DFT results

| crystal | case | functional | remark | result |
|---|---|---|---|---|
| gaseous SiF(CH3)3 | - | ωB97X-D3(BJ) | - | dipole moment μ 1.90 D |
| neodymium-doped ZrO2, monoclinic P21/c polymorph, 6.25% cation-site substitution, 1.56% of O sites vacant as compensation | fully relaxed, single Zr30Nd2O63 SQS | r2SCAN+rVV10 | not checked against measurements | pseudocubic short-axis length 5.149 Å; second-longest pseudocubic lattice parameter 5.264 Å; max(apc, bpc, cpc) 5.301 Å |
| (11-20) facet of α-AlF3 | reaction Al* + F* + SiCl4(g) → AlCl* + SiFCl3(g) at a top Al atom (originally bonded to 5 F), surface area of 1.39 nm² per cell | rev-vdW-DF2//r2SCAN+rVV10 | not checked against measurements | reaction energy of the ligand uptake step -0.20 eV |
| dimerized Si(100)-(2×1) surface saturated with one Cl atom per dimer atom | reaction SiH3Me → SiH2Me* + H* (opening one of the surface's Si-Si bonds; SiH3Me = methylsilane), 1.18 nm² periodic slab, gas held at 10 Pa | transition-state theory on optB88-vdW//r2SCAN+rVV10 | r2SCAN+rVV10 missed its lab check on sticking probabilities; a higher saddle may lie on the way; the product can fall back, so it assumes a further step that takes 1 s; with estimated vibrations | log10(r_net / s⁻¹) per site at 150 °C, competing reactions neglected -22.4; log10(r_net / s⁻¹) per site at 250 °C, competing reactions neglected -19.3; log10(r_net / s⁻¹) per site at 350 °C, competing reactions neglected -18.2; log10(r_net / s⁻¹) per site at 450 °C, competing reactions neglected -17.5 |